Simulation summary

At the transition-state theory on rev-vdW-DF2//r2SCAN+rVV10 level, the etch step (*N)3SiF + HF(g) + NH3(g) → (*N)2SiF2 + *NH + NH3(g) (HF breaking the Si-N back bond, with NH3 as the proton's relay) on amorphous Si3N4 with NH2 and NH surface densities of 4.3 and 4.3 nm⁻² (Si site with initial bond lengths Si-F 1.61 Å and Si-N 1.74, 1.74, 1.75 Å, breaking the 1.74 Å bond, 1.16 nm² cell) (remark: r2SCAN+rVV10 missed its lab check on barriers; a higher saddle may lie on the way; its edge-sharing tetrahedra may be unusually reactive; one patch of a glass that a learned potential made; one site of one small amorphous model; the surface is metastable, as it has a lower form) shows a log10 of the rate constant of crossing the barrier in s⁻¹ (from the adsorbed state, 25 °C) of -25.9, a log10 of the rate constant of crossing the barrier in s⁻¹ (from the adsorbed state, 250 °C) of -9.6 and a log10 of the rate constant of crossing the barrier in s⁻¹ (from the adsorbed state, 600 °C) of -1.0.
According to transition-state theory on r2SCAN+rVV10, the etch step *RhCl2 + *Cl → RhCl3(g) (the Rh is an adatom, and takes Cl from the terrace) on Rh(111) with a terrace Cl density of 1.0 per nm² (simulation cell with a 0.99 nm² cross-section parallel to the surface) (remark: not checked against measurements; a higher saddle may lie on the way; r2SCAN+rVV10's magnetism here may be an artefact; the products lie above the transition state) has a log10 of the rate constant of crossing the barrier in s⁻¹ (25 °C) of 5.6, a log10 of the rate constant of crossing the barrier in s⁻¹ (250 °C) of 8.7 and a log10 of the rate constant of crossing the barrier in s⁻¹ (600 °C) of 10.3.
At the transition-state theory on HSE06-D3(BJ)//r2SCAN+rVV10 level, the reaction SiH3CH3(g) → SiH2CH3* + H* (dissociative adsorption) at two neighbouring rebonded atoms at a step's foot (bare Si and bare Si) on clean Si(001)-2×1 with rebonded SB steps (4.73 nm² cell) (remark: r2SCAN+rVV10 missed its lab check on barriers; other bonds change too; the steps were kept buckled, though a level form with spins is lower in some methods) shows a log10 of the rate constant of crossing the barrier in s⁻¹ (from the adsorbed state, 400 °C) of 10.0, a log10 of the rate constant of crossing the barrier in s⁻¹ (from the adsorbed state, 600 °C) of 10.6, a log10 of the rate constant of crossing the barrier in s⁻¹ (from the adsorbed state, 800 °C) of 10.9 and a log10 of the rate constant of crossing the barrier in s⁻¹ (from the adsorbed state, 1000 °C) of 11.2.
At the transition-state theory on rev-vdW-DF2//r2SCAN+rVV10 level, the reaction H2O → OH* + H* (dissociative adsorption) on clean (110) surface of Mo (cell cross-section 1.12 nm² parallel to the surface) (remark: r2SCAN+rVV10 missed its lab check on barriers) shows a log10 of the rate constant of crossing the barrier in s⁻¹ (from the adsorbed state, 100 °C) of 9.6, a log10 of the rate constant of crossing the barrier in s⁻¹ (from the adsorbed state, 200 °C) of 10.1, a log10 of the rate constant of crossing the barrier in s⁻¹ (from the adsorbed state, 300 °C) of 10.5 and a log10 of the rate constant of crossing the barrier in s⁻¹ (from the adsorbed state, 400 °C) of 10.7.
According to transition-state theory on r2SCAN+rVV10, the reaction Cl* + H* → HCl(g) (recombinative desorption) at the two atoms of one dimer (Si-Cl and Ge-H) on otherwise Cl-passivated Si(001)-2×1 surface (cell cross-section 2.36 nm² parallel to the surface) (remark: this method missed its lab check on barriers; the products lie above the transition state) has a log10 of the rate constant of crossing the barrier in s⁻¹ (400 °C) of -2.8, a log10 of the rate constant of crossing the barrier in s⁻¹ (600 °C) of 0.9, a log10 of the rate constant of crossing the barrier in s⁻¹ (800 °C) of 3.3 and a log10 of the rate constant of crossing the barrier in s⁻¹ (1000 °C) of 4.8.
At the transition-state theory on HSE06-D3(BJ)//r2SCAN+rVV10 with a ωB97M-V cluster correction level, the etch step (*O)3SiH + HF(g) + H2O(g) → (*O)3SiF + H2(g) + H2O(g) (HF replacing H, with H2O as the proton's relay) on α-cristobalite SiO2(101) with 4.9 single silanols per nm² (1.63 nm² cell) (remark: r2SCAN+rVV10 missed its lab check on barriers) shows a log10 of the rate constant of crossing the barrier in s⁻¹ (from the adsorbed state, 25 °C) of -12.0, a log10 of the rate constant of crossing the barrier in s⁻¹ (from the adsorbed state, 250 °C) of -2.0 and a log10 of the rate constant of crossing the barrier in s⁻¹ (from the adsorbed state, 600 °C) of 3.3.
At the transition-state theory on HSE06-D3(BJ)//r2SCAN+rVV10 with a ωB97M-V cluster correction level, the reaction Cl* + H* → HCl(g) (recombinative desorption) at neighbouring atoms of two dimers in one row (Si-Cl and Sn-H) on otherwise H-covered Si(001)-2×1 (2.36 nm² cell) (remark: r2SCAN+rVV10 missed its lab check on barriers; the products lie above the transition state; the saddle may be that of another motion) shows a log10 of the rate constant of crossing the barrier in s⁻¹ (400 °C) of -3.4, a log10 of the rate constant of crossing the barrier in s⁻¹ (600 °C) of 0.8, a log10 of the rate constant of crossing the barrier in s⁻¹ (800 °C) of 3.3 and a log10 of the rate constant of crossing the barrier in s⁻¹ (1000 °C) of 5.1.
According to transition-state theory on r2SCAN+rVV10, the reaction MoO2Cl2 → MoO2Cl* + Cl* (dissociative adsorption) on bare Ge(100), with buckled dimers (p(2×2)) (1.28 nm² cell) (remark: this method missed its lab check on barriers) has a log10 of the rate constant of crossing the barrier in s⁻¹ (from the adsorbed state, 100 °C) of 11.0, a log10 of the rate constant of crossing the barrier in s⁻¹ (from the adsorbed state, 200 °C) of 11.4, a log10 of the rate constant of crossing the barrier in s⁻¹ (from the adsorbed state, 300 °C) of 11.6 and a log10 of the rate constant of crossing the barrier in s⁻¹ (from the adsorbed state, 400 °C) of 11.8.
According to transition-state theory on HSE06-D3(BJ)//r2SCAN+rVV10, the reaction O-ZnEt* → O-ZnH* + CH2=CH2 (β-hydride elimination; following O-H* + ZnEt2 → O-ZnEt* + C2H6; the grafted Zn is bonded to one O and one OH of the surface) on hydroxylated wurtzite ZnO(0001), with 5.6 bridging OH per nm² (1.08 nm² cell) (remark: not checked against measurements; the polar slab has an unscreened field) has a log10 of the rate constant of crossing the barrier in s⁻¹ (100 °C) of -10.9, a log10 of the rate constant of crossing the barrier in s⁻¹ (200 °C) of -6.0, a log10 of the rate constant of crossing the barrier in s⁻¹ (300 °C) of -2.8 and a log10 of the rate constant of crossing the barrier in s⁻¹ (400 °C) of -0.5.
According to transition-state theory on HSE06-D3(BJ)//r2SCAN+rVV10, the reaction O-H* + AlMe2(OiPr) → O-AlMe(OiPr)* + CH4 (first ligand exchange) on hydroxylated m-ZrO2(001), OH_br density = 7.5 nm⁻² (br = bridging) (cell cross-section 1.07 nm² parallel to the surface) (remark: r2SCAN+rVV10 missed its lab check on barriers) has a log10 of the rate constant of crossing the barrier in s⁻¹ (from the adsorbed state, 100 °C) of 3.1, a log10 of the rate constant of crossing the barrier in s⁻¹ (from the adsorbed state, 200 °C) of 5.1, a log10 of the rate constant of crossing the barrier in s⁻¹ (from the adsorbed state, 300 °C) of 6.4 and a log10 of the rate constant of crossing the barrier in s⁻¹ (from the adsorbed state, 400 °C) of 7.4.
At the transition-state theory on r2SCAN+rVV10 level, the reaction Si2H6(g) → SiH3* + SiH3* (dissociative adsorption) at the two atoms of one dimer (bare Si and bare Si) on otherwise H-covered Si(001)-2×1, with one Ga atom in the nearest like top site that isn't bonded to the site (no H on Ga, 2.36 nm² cell) (remark: this method missed its lab check on barriers) shows a log10 of the rate constant of crossing the barrier in s⁻¹ (from the adsorbed state, 800 °C) of 9.6 and a log10 of the rate constant of crossing the barrier in s⁻¹ (from the adsorbed state, 1000 °C) of 10.0.
At the transition-state theory on HSE06-D3(BJ)//r2SCAN+rVV10 level, the reaction O-In(NMe2)2* + H2O → O-In(NMe2)(OH)* + HNMe2 (co-reactant's ligand exchange; following O-H* + In(NMe2)3 → O-In(NMe2)2* + HNMe2; the grafted In is bonded to one O and one OH of the surface) on amorphous InGaZnO4 with 6.9 OH per nm² (1.16 nm² cell) (remark: r2SCAN+rVV10 missed its lab check on barriers; a barrierless path may exist; one patch of a glass that a learned potential made; the products lie above the transition state) shows a log10 of the rate constant of crossing the barrier in s⁻¹ (from the adsorbed state, 100 °C) of 9.5, a log10 of the rate constant of crossing the barrier in s⁻¹ (from the adsorbed state, 200 °C) of 10.2, a log10 of the rate constant of crossing the barrier in s⁻¹ (from the adsorbed state, 300 °C) of 10.6 and a log10 of the rate constant of crossing the barrier in s⁻¹ (from the adsorbed state, 400 °C) of 10.9.
According to transition-state theory on r2SCAN+rVV10, the reaction Cl* + SiMe3* → SiMe3Cl (ligand's removal by a reducing agent's fragment; following SiMe3Cl → SiMe3* + Cl*; the grafted Si is bonded to three Ru of the surface) on clean (0001) surface of Ru (cell cross-section 1.01 nm² parallel to the surface) (remark: not checked against measurements; a higher saddle may lie on the way; a lower path may exist; the products lie above the transition state) has a log10 of the rate constant of crossing the barrier in s⁻¹ (100 °C) of -14.2, a log10 of the rate constant of crossing the barrier in s⁻¹ (200 °C) of -8.1, a log10 of the rate constant of crossing the barrier in s⁻¹ (300 °C) of -4.1 and a log10 of the rate constant of crossing the barrier in s⁻¹ (400 °C) of -1.3.
According to transition-state theory on HSE06-D3(BJ)//r2SCAN+rVV10, the ligand transfer F* + AlCl(CH3)2 → CH3* + AlFCl(CH3), which hands CH3 to a top Zr atom (originally bonded to 6 F) on (100) face of β-ZrF4 (simulation cell with a 1.54 nm² cross-section parallel to the surface) (remark: r2SCAN+rVV10 missed its lab check on barriers; a higher saddle may lie on the way; the barrier may be largely the molecule's release from another site; the products lie above the transition state) has a log10 of the rate constant of crossing the barrier in s⁻¹ (from the adsorbed state, 150 °C) of 1.4, a log10 of the rate constant of crossing the barrier in s⁻¹ (from the adsorbed state, 250 °C) of 3.4 and a log10 of the rate constant of crossing the barrier in s⁻¹ (from the adsorbed state, 350 °C) of 4.9.
According to transition-state theory on ωB97M-V//r2SCAN+rVV10, the reaction O-H* + (O)2GaEt* → (O)3Ga* + C2H6 (later ligand exchange; following O-H* + GaEt3 → O-GaEt2* + C2H6 and then O-H* + O-GaEt2* → (O)2GaEt* + C2H6; the grafted Ga is bonded to two O and two OH of the surface) on hydroxylated β-Ga2O3(010) with 5.8 terminal and 5.8 bridging OH/nm² (cell cross-section 1.37 nm² parallel to the surface) (remark: r2SCAN+rVV10 missed its lab check on barriers) has a log10 of the rate constant of crossing the barrier in s⁻¹ (100 °C) of -8.6, a log10 of the rate constant of crossing the barrier in s⁻¹ (200 °C) of -4.0, a log10 of the rate constant of crossing the barrier in s⁻¹ (300 °C) of -1.1 and a log10 of the rate constant of crossing the barrier in s⁻¹ (400 °C) of 1.0.
According to transition-state theory on ωB97M-V//r2SCAN+rVV10, the ligand transfer F* + Hacac → acac* + HF, which hands acac to a top Hf atom (originally bonded to 6 F) on HfF4 (100) surface (simulation cell with a 1.52 nm² cross-section parallel to the surface) (remark: r2SCAN+rVV10 missed its lab check on barriers; the products lie above the transition state) has a log10 of the rate constant of crossing the barrier in s⁻¹ (from the adsorbed state, 150 °C) of 6.0, a log10 of the rate constant of crossing the barrier in s⁻¹ (from the adsorbed state, 250 °C) of 7.3 and a log10 of the rate constant of crossing the barrier in s⁻¹ (from the adsorbed state, 350 °C) of 8.2.